DFT results

At the PBEsol level, Ba2LaRu6Sb6 (space group #69) (remark: doubtful: it relaxed to a cell whose proportions differ from the given one's by over 8%) shows a volume of 22.6 Å³/atom.
At the r2SCAN level, Ca2Ir2Ni (space group #71) shows a volume of 19.8 Å³/atom.
According to PET-MAD-S 1.6 (machine-learned potential), Sc2SbS (space group #62) has a volume of 22.0 Å³/atom.
According to HSE06, Ti8SnGeN4O2 (space group Imm2) has a volume of 11.5 Å³/atom.